First-principles data

Fe substituting for Al (5-fold site) in La2CuGa4Al3 (C222) (1 in 9) was studied in r2SCAN, where its electronic density of states near the Fermi level (within about 0.4 eV) equals 0.309 states/eV per atom, its electron spin polarization in an energy window around E_F equals -11.32 %, its total magnetic moment per cell equals 2.484 Bohr magnetons and its maximum local spin moment equals 2.532 Bohr magnetons. the HgZn2Te3(010) surface (Cc) (6.6 Å film) was studied in HSEsol, where its computed VBM–CBM gap equals 2.07 eV.